Q: What does transition-state theory on ωB97M-V//r2SCAN+rVV10 give for the reaction [C4H12NSi]* + Ru(dmbd)(CO)3 → [C4H12NSi]Ru(dmbd)(CO)2* + CO (Ru(dmbd)(CO)3 = tricarbonyl(2,3-dimethylbutadiene)ruthenium) at a full inhibitor layer of bis(dimethylamino)dimethylsilane (bound by SiMe2(NMe2)2 + H* → SiC4H12N* + C2H7N; 2.1 per nm²), less one molecule per cell, on a-SiO2 with a surface OH coverage of 4.1 per nm² (1.45 nm² slab cell, gas phase at 10 Pa) (remark: not checked against measurements; a higher saddle may lie on the way; an unconfirmed saddle; one patch of a glass that a learned potential made; the reference layer relaxed to a lower form; the slab has a lower form; with estimated vibrations)?
A: The log10 of net reaction events per site per second at 150 °C, disregarding competing reactions is -19.2, the log10 of net reaction events per site per second at 250 °C, disregarding competing reactions is -16.2 and the log10 of net reaction events per site per second at 350 °C, disregarding competing reactions is -14.2.